YInSn2 in P4/mmm; DFT-r2SCAN; resistivity times mean free path along worst axis 11.8 ×10⁻¹⁶ Ω m²
Ca2PtZn3Ga4 in P-4m2; DFT-r2SCAN; resistivity times mean free path along worst axis 18.8 ×10⁻¹⁶ Ω m²
Ti7P4 in C2/m; DFT-r2SCAN; resistivity times mean free path along worst axis 43.5 ×10⁻¹⁶ Ω m²; spin polarisation of current -3 %
Y3Mg3Rh2Ir in P-62m; DFT-r2SCAN; resistivity times mean free path along worst axis 22.5 ×10⁻¹⁶ Ω m²
CuAgIn2 in Imm2; DFT-r2SCAN; resistivity times mean free path along worst axis 12.2 ×10⁻¹⁶ Ω m²
ScMgRhIn3 in Pmma; DFT-r2SCAN; resistivity times mean free path along worst axis 34.3 ×10⁻¹⁶ Ω m²
La2PbSe in I41/amd; r²SCAN+rVV10; resistivity times mean free path along worst axis 85.4 ×10⁻¹⁶ Ω m²
Sr2Al3Si4 in Cmce; DFT-r2SCAN; resistivity times mean free path along worst axis 56.9 ×10⁻¹⁶ Ω m²
Mg3AuAl3Ge2 in P-62m; DFT-r2SCAN; resistivity times mean free path along worst axis 28.2 ×10⁻¹⁶ Ω m²
CaIn3Bi2 in C2/c; r²SCAN+rVV10; resistivity times mean free path along worst axis 31.4 ×10⁻¹⁶ Ω m²
Ti4Mo2Ga3C3 in C2/c; DFT-r2SCAN; resistivity times mean free path along worst axis 51.6 ×10⁻¹⁶ Ω m²
ScMgRh2 in P4/mmm; DFT-r2SCAN; resistivity times mean free path along worst axis 12.5 ×10⁻¹⁶ Ω m²
Y6As2PS3 in C2/m; DFT-r2SCAN; resistivity times mean free path along worst axis 20.9 ×10⁻¹⁶ Ω m²
Mg2Pd2Si3 in C2/m; DFT-r2SCAN; resistivity times mean free path along worst axis 15.1 ×10⁻¹⁶ Ω m²
CaBe2Ge2-type LaNi2As2; DFT-r2SCAN; resistivity times mean free path along worst axis 39.9 ×10⁻¹⁶ Ω m²
YPtCu in P-6m2; DFT-r2SCAN; resistivity times mean free path along worst axis 16.9 ×10⁻¹⁶ Ω m²